- InThMo2N5 [P3]: r2SCAN volume 14 Å^3/atom
- Ni6O5F2 [R-3m]: HSE06+D3 largest local moment 1.71 μ_B, μ0M 0.00 T, energy by which FM order is favored over the best competing order -92 meV per magnetic atom
- TiSiOF6 [P21/c]: r2SCAN+rVV10 volume 13 Å^3/atom
- Mn3NiCu2 [P42/mmc]: r2SCAN net magnetic moment μ 0.0 Bohr magnetons per atom
- GaMoSbSe5 [P21/c]: r2SCAN+rVV10 E_f -0.6 eV per atom
- V2MoO6 [P21/c]: r2SCAN+U energy by which the lowest altermagnetic ordering is favored over its best non-AM competitor -10.8 meV per magnetic atom
- SrSnC [P21/m]: r2SCAN volume 25 Å^3/atom
- Nb4Mn8AlSn3 [Pm-3m]: r2SCAN+rVV10 net magnetic moment μ 1.4 Bohr magnetons per atom
- Sr2NiPd6 [R-3m]: r2SCAN net magnetic moment μ 0.2 Bohr magnetons per atom
- Fe2S3 [Cmc21]: HSE06 calculated bandgap energy 1.7 eV
- KNi6O12 [I4/m]: r2SCAN E_f -1.1 eV per atom
- Cr3Ni3C [Fd-3m], (111) face: r2SCAN surface energy σ 2.3 J/m2
- LiYVO4 [Pmc21]: r2SCAN+U largest local moment 0.75 μ_B, μ0M 0.00 T, energy by which FM order is favored over the best competing order -10 meV per magnetic atom
- CrVO4-type AlPO4: r2SCAN calculated min. direct gap 6.38 eV
- orthorhombic CrB: r2SCAN mass per unit volume 6.31 g/cm³, formation energy ΔEcp relative to the most competing phases 7 meV atom⁻¹, E_coh 5.26 eV per atom, density of states at the Fermi level 0.53 per eV per atom; vs observed: density = 6.11 g/cm³ (orthorhombic, theoretical density)
- Co2Sn2Ge [Fmmm]: r2SCAN calculated bandgap energy 0.0 eV